Compound	Case	Functional	Remark	Result
InGaZnO4:W (R3m) at a doping concentration of 7.7×10²⁰ cm⁻³ (6.25% of Ga replaced)	Ga and Zn each in their own layers, supercell of neutral dopants, lattice constants from undoped r2SCAN, 3m dopant site, SOC not included	DFT-r2SCAN	not checked against measurements; another form is close in energy, and other methods may prefer it	electron–dopant scattering potential (rms matrix element × cell volume) for states 0.60 Å⁻¹ apart and 1.09 eV from the band edge 36 eV Å³
germanium-doped α-Ga2O3, R-3c, with Ge substituting for 1.56% of the Ga atoms (6.5×10²⁰ /cm³)	periodically repeated neutral dopants, lattice constants fixed at the undoped r2SCAN values, no SOC	TASK on r2SCAN geometries	not checked against measurements	electron–dopant scattering potential (rms matrix element × cell volume) for states 0.59 Å⁻¹ apart and 1.04 eV from the band edge 90 eV Å³
I-doped ZnTe (F-43m, 2.8×10²⁰ cm⁻³, 1.56% of Te sites substituted)	without spin-orbit coupling, r2SCAN+rVV10 cell size and shape kept as before doping, periodically spaced neutral dopants	TASK on r2SCAN geometries	not checked against measurements	electron–dopant scattering potential (rms matrix element × cell volume) for states 0.90 Å⁻¹ apart and 0.42 eV from the band edge 100 eV Å³
3C-SiC (F-43m) with Se on 1.56% of the C sites (7.6×10²⁰ cm⁻³)	periodic array of neutral dopants, at the undoped r2SCAN lattice, no spin-orbit coupling	LAK on r2SCAN geometries	not checked against measurements	electron–dopant scattering potential (rms matrix element × cell volume) for states 1.44 Å⁻¹ apart and 0.00 eV from the band edge 220 eV Å³
anatase TiO2 (I41/amd) with Zr on 6.25% of the Ti sites (1.8×10²¹ cm⁻³)	periodic array of neutral dopants, at the undoped r2SCAN lattice, no spin-orbit coupling	HSE06 on r2SCAN geometries	not checked against measurements	electron–dopant scattering potential (rms matrix element × cell volume) for states 0.66 Å⁻¹ apart and 0.12 eV from the band edge 39 eV Å³
S-doped AlP (F-43m, 6.25% of P sites substituted, 1.5×10²¹ cm⁻³)	periodically repeated neutral dopants, lattice constants fixed at the undoped r2SCAN values, no SOC	HSE06 on r2SCAN geometries	not checked against measurements	electron–dopant scattering potential (rms matrix element × cell volume) for states 1.15 Å⁻¹ apart and 0.00 eV from the band edge 49 eV Å³
Al-doped ZnTe (F-43m, 6.25% of Zn sites substituted, 1.1×10²¹ cm⁻³)	without spin-orbit coupling, r2SCAN+rVV10 cell size and shape kept as before doping, periodically spaced neutral dopants	HSE06 on r2SCAN geometries	not checked against measurements	electron–dopant scattering potential (rms matrix element × cell volume) for states 1.03 Å⁻¹ apart and 0.39 eV from the band edge 49 eV Å³
InGaZnO4 (R3m) with Lu on 6.25% of the In sites (7.7×10²⁰ cm⁻³)	crystal with Ga and Zn in separate layers, periodic array of neutral dopants, at the undoped r2SCAN lattice, no spin-orbit coupling	TASK on r2SCAN geometries	not checked against measurements	electron–dopant scattering potential (rms matrix element × cell volume) for states 0.60 Å⁻¹ apart and 1.09 eV from the band edge 47 eV Å³
cubic SrTiO3 (Pm-3m) with Ce on 12.5% of the Ti sites (2.1×10²¹ cm⁻³)	periodic array of neutral dopants, at the undoped r2SCAN lattice, no spin-orbit coupling	HSE06 on r2SCAN geometries	not checked against measurements; forms that distort the whole host were lower	electron–dopant scattering potential (rms matrix element × cell volume) for states 0.80 Å⁻¹ apart and 0.09 eV from the band edge 140 eV Å³
O-doped AlSb (F-43m, 6.25% of Sb sites substituted, 1.1×10²¹ cm⁻³)	periodic neutral doping, host r2SCAN-rVV10 lattice, site symmetry 3m, without spin-orbit coupling	HSE06 on r2SCAN geometries	not checked against measurements	electron–dopant scattering potential (rms matrix element × cell volume) for states 1.02 Å⁻¹ apart and 0.02 eV from the band edge 100 eV Å³
2H-phase WSe2 (P63/mmc) with 6.25% substitution of O for Se (dopant density 2.0×10²¹ cm⁻³)	layered bulk, neutral dopants in a periodic supercell, undoped r2SCAN+rVV10 lattice parameters, without SOC	HSE06 on r2SCAN+rVV10 geometries	not checked against measurements	electron–dopant scattering potential (rms matrix element × cell volume) for states 1.10 Å⁻¹ apart and 0.03 eV from the band edge 31 eV Å³
I-doped ZnSe (F-43m, 6.9×10²⁰ cm⁻³, 3.12% of Se sites substituted)	periodically repeated neutral dopants, lattice constants fixed at the undoped r2SCAN values, no SOC	HSE06 on r2SCAN geometries	not checked against measurements	electron–dopant scattering potential (rms matrix element × cell volume) for states 0.55 Å⁻¹ apart and 1.38 eV from the band edge 8 eV Å³
GaN (P63mc) with Zr on 1.39% of the Ga sites (6.1×10²⁰ cm⁻³)	periodic array of neutral dopants, at the undoped r2SCAN lattice, no spin-orbit coupling	LAK on r2SCAN geometries	not checked against measurements	electron–dopant scattering potential (rms matrix element × cell volume) for states 0.40 Å⁻¹ apart and 0.65 eV from the band edge 47 eV Å³
HfS2 (P-3m1) with Cl on 2.08% of the S sites (6.2×10²⁰ cm⁻³)	bulk layered crystal, periodic array of neutral dopants, at the undoped r2SCAN+rVV10 lattice, no spin-orbit coupling	TASK on r2SCAN+rVV10 geometries	not checked against measurements	electron–dopant scattering potential (rms matrix element × cell volume) for states 1.00 Å⁻¹ apart and 0.00 eV from the band edge 27 eV Å³
rutile GeO2 (P42/mnm) with Si at 4.17% of the Ge positions and a dopant density of 1.5 × 10²¹ /cm³	periodically repeated neutral dopants, lattice constants fixed at the undoped r2SCAN values, no SOC	LAK on r2SCAN geometries	not checked against measurements	electron–dopant scattering potential (rms matrix element × cell volume) for states 0.73 Å⁻¹ apart and 1.54 eV from the band edge 40 eV Å³
Cl-doped ZnSe (F-43m, 6.9×10²⁰ cm⁻³, 3.12% of Se sites substituted)	periodically repeated neutral dopants, lattice constants fixed at the undoped r2SCAN values, no SOC	HSE06 on r2SCAN geometries	not checked against measurements	electron–dopant scattering potential (rms matrix element × cell volume) for states 0.55 Å⁻¹ apart and 1.38 eV from the band edge 31 eV Å³